MgCu2-type CaAl₂ by vdW-DF2 => K_0 50 GPa [measured: bulk modulus = 47 GPa]